First-principles data

[VASP (PBEsol)] GaP with 5×10¹⁶ cm⁻³ Be at +0.39% strain: E_bind = 45.3 meV, root-mean-square radius √⟨r²⟩ = 2.52 nm, freeze-out temperature T_f = 143 K
[r2SCAN+rVV10] TiSeBr in P21/m: E_form = -1.39 eV/atom
[r2SCAN+rVV10] TiTaS4 in C2/m: ρ_calc = 5.10 g/cm³, E_hull (compound itself excluded from the hull) = -5 meV atom⁻¹, cohesive energy = 5.63 eV/atom, density of states at the Fermi level = 0.37 per eV per atom
[r2SCAN] Li2MoO4 in Fd-3m, (311) surface (remark: may be polar): E_surf = 0.65 J m⁻²
[VASP (PBEsol)] GaP, doped with 10^19.2 cm⁻³ C, grown at 1000 °C with anion share 0 and 10^−1.5 bar of hydrogen, annealed at 375 °C: decimal logarithm of the hole number density per cubic centimetre = 19.20, acceptor ionization energy E_A = 0.0392 eV, supersaturation Δμ = 0.823 eV
[r2SCAN+D4] orthorhombic GaAlS3 in Pnma: magnetic moment per atom = 0.00 μB/atom
[our DFT code (PBE)] platinum Σ5(310) tilt boundary with yttrium as a segregated impurity: grain boundary energy = -0.430 J m⁻², solute segregation energy ΔE_seg = -2.04 eV per solute, embrittling potency ΔE_emb = -1.43 eV per solute, energy of segregation of the least tightly bound solute = -2.04 eV
[our DFT code (PBEsol)] Si: the Si(001) surface with 2 Br and 2 Si added, structure df5ebd: energy change from the start = -0.31 eV